Calculated properties

Task: estimate the DFT-r2SCAN result for an In atom (bonded to 5 O and 1 H; to 6 O without the defect; 2.30 Å from the defect) at an O vacancy holding one H (charge +1; as H on metal; the missing O was bonded to 4 In; nearest metals In at 2.0 Å, In at 2.2 Å, In at 2.3 Å, In at 2.6 Å and In at 3.6 Å) in amorphous In-Ga mixed oxide with a molar In-to-Ga ratio of 2:1 (remark: such values missed their lab check, which had only other elements; a learned potential made the glass).
Answer: quadrupole coupling C_Q of ¹¹⁵In 157 MHz and field-gradient asymmetry η 0.86

Task: estimate the DFT-HSE06 result for Ca on Al's site next to Zr on Al's site in α-Al2O3 (space group R-3c) (in its lowest form at each charge) (remark: not checked against measurements).
Answer: relaxation volume (charge +1, Fermi level at the valence band top) 23.3 Å³ and relaxation volume (charge +1, Fermi level at the conduction band bottom) 31.5 Å³